At the MACE-MPA-0 (machine-learned potential) level, CuLa4O7 [C2/m, no. 12] shows a volume per atom of 15.4 Å^3/atom.
At the N12 level, Pu3Si2 [P4/mbm] shows a volume per atom of 21.9 Å^3/atom.